First-principles data

[DFT-HSE06] TlFeTe2 (P2_1/c): net magnetic moment μ = 0.00 μ_B/atom
[r2SCAN+U] Na2WTcO6 (P2_1/c): compression modulus = 146 GPa
[r2SCAN+U+rVV10] Co2ClF3 (P2/m): theoretical density = 4.38 g/cm3, energy above the convex hull of competing phases = 30 meV/atom
[r2SCAN+U+rVV10] Ni2W3Cl14 (P-1): ferromagnetic stabilization energy relative to the lowest competing magnetic order = -118 meV per magnetic atom
[DFT-PBEsol] Sc4Ni2C (Fd-3m): net magnetic moment μ = 0.00 μ_B/atom
[DFT-r2SCAN] Zr6MnRu3Al2O2 (Imm2), (1 0 1) slab: surface energy σ = 1.90 J/m²
[DFT-r2SCAN] Y2Zn2TaN5 (P1): theoretical density = 6.94 g/cm3, energy above the convex hull of competing phases = 39 meV/atom, cohesion energy = 5.47 eV per atom
[DFT-r2SCAN] Y2CoTi2N5 (Cmcm): ΔH_f = -1.50 eV per atom
[r2SCAN+rVV10] K8LiV4Mn3H24 (Pm-3m), (1 1 0) slab: surface energy σ = 0.73 J/m²
[DFT-r2SCAN] Mg4Sc3Ti5S16 (R-3m): computed E_gap = 0.00 eV
[r2SCAN+rVV10] SrInAlO4 (Pnma): theoretical density = 4.83 g/cm3, cohesion energy = 5.60 eV per atom
[r2SCAN+U] Cu3NiO5 (C2/c): ΔH_f = -0.84 eV per atom
[DFT-r2SCAN] magnesium difluoride (P-6m2): theoretical density = 2.67 g/cm3, energy above the convex hull of competing phases = 228 meV/atom, cohesion energy = 4.76 eV per atom; vs experimental value: MgF2 (P42/mnm): cohesive energy 5.08 eV per atom; MgF2 (sellaite, P42/mnm): density 3.148 g/cm³ (artificial material)
[DFT-r2SCAN] Cu2MgO4 (Fd-3m), bands: r2scan: energy width W of the d bands nearest the Fermi level = 1.36 eV, largest hopping integral in the frontier d bands = 0.110 eV, frontier d-level spread = 0.00 eV
[r2SCAN+rVV10] TiWO5 (P2_12_12_1): ΔH_f = -2.76 eV per atom
[HSEsol] Rb2ZnSb2Te5 (P2_1/m) (remark: the crystal is unstable): energy released on O2 uptake = 4.43 eV per molecule
[DFT-r2SCAN] LaAg5In2 (P4/mmm): ΔH_f = -0.13 eV per atom
[DFT-r2SCAN] Eu3Dy2Si3 (Cmm2) (remark: 4f moments left out; the magnetic order is undecided): net magnetic moment μ = 2.76 μ_B/atom
[DFT-r2SCAN] Co3Ni3Cu (P6/mmm): ΔH_f = 0.18 eV per atom
[DFT-r2SCAN] HfNiSi (Pnma): computed E_gap = 0.00 eV
[DFT (LDA)] Ir2MnGa (Fm-3m): spin-spiral rotation angle per unit length (generalized Bloch theorem) = 0 ° per nm
[r2SCAN+rVV10] Ir3BSb (P1): theoretical density = 15.24 g/cm3, energy above the convex hull of competing phases = 102 meV/atom, cohesion energy = 6.52 eV per atom, density of states at the Fermi energy = 0.43 per eV per atom
[r2SCAN+rVV10] Cu2HgRuSe4 (P2_1): ΔH_f = -0.25 eV per atom
[DFT-r2SCAN] Ca4ScAsS4 (I4/mmm), (0 0 1) slab: surface energy σ = 0.49 J/m²